Calculated properties

compound  space group  case  theory  remark  surface energy per unit area [J/m²]  experimental value
zinc blende CdO (110)  -  film thickness 9.0 Å  SevenNet-l3i5 (machine-learned potential)  -  0.71  CdO (Fm-3m): mean surface energy 0.5 J/m² (rough surface enthalpy from heat of dissolution of powder, heat of solution calorimetry)
FeCuSe2 (11-20)  P3m1  film thickness 3.9 Å  DFT (PBEsol)  doubtful: it includes the strain energy of another functional's geometry  0.42  -